DFT results

Formula & Space group & Case & expt. & Theory & Remark & Result \\
\hline
CNbTa & C2/m & V_C (q = 0) defect, 24-atom supercell at +1.5% equibiaxial strain parallel to (11-20), pure elements as reservoirs & - & optB88-vdW & doubtful: it includes the strain energy of another functional's geometry & formation enthalpy 3.24 eV \\
W2NiCuAl4 & P4/mmm & - & - & MACE-MPA-0 (machine-learned potential) & - & ΔEf -0.05 eV atom⁻¹ \\
LiZn & - & thin (111)-oriented layer, film thickness ~14 Å & - & DFT (PBE) & - & D(E) averaged from about 0.2 eV below to about 0.2 eV above EF 0.392 states/eV per atom \\
Bi2FeLaO6 & R3 & V_Bi (q = 0) defect (site 1 of 2), 30-atom cell, μi = μi(pure element) & - & DFT (PBE) & doubtful: it includes the strain energy of another functional's geometry & formation enthalpy 2.43 eV \\
ordered AlSb0.4P0.4As0.2 & C2 & - & - & WC & doubtful: it includes the strain energy of another functional's geometry & formation energy referenced to the I-4 phases of Al5P4As and Al5Sb4As 23.61 meV/atom \\
GaSbSe2Te & C2/m & atomically thin sheet, 2 ML & - & r2SCAN+D3(BJ) & - & ionization potential 5.17 eV \\
AlB5N6 & P-62m & - & - & rVV10 & - & G_Hill 71.32 GPa; Hill Young's modulus EH 179.6 GPa \\
AlCoCuTi & P4mm & (110) slab, t_film = 7.9 Å & - & DFT (PBEsol) & - & work function Φ 4.30 eV \\
BrCl2CsGe & Cm & - & - & DFT-LDA & doubtful & formation energy referenced to the R3m phases of CsGeCl3 and CsGeBr3 5.112 meV/atom \\
gamma′-AlNi3 & Pm-3m & - & density 7.5 g/cm³, a = 3.56 Å (L12, no ternary addition) & DFT (PBEsol) & - & crystal density 7.745 g/cc; average nearest-neighbor distance ⟨dNN⟩ 2.488 Å; a-axis lattice constant 3.518 Å; average distance from Al to its 12 nearest neighbors 2.488 Å; average distance from Ni to its 12 nearest neighbors 2.488 Å \\
AgIr2Mn9N3 & P-3m1 & - & - & DFT-LDA & doubtful: it includes the strain energy of another functional's geometry & formation energy referenced to the Pm-3m phases of Mn3IrN and Mn3AgN 7.903 meV/atom \\
Zn3CdSn2O8 & Pm & neutral Zn vacancy (site 1 of 3), 28-atom cell, from the pure elements & - & DFT (PBEsol) & - & formation enthalpy 4.72 eV \\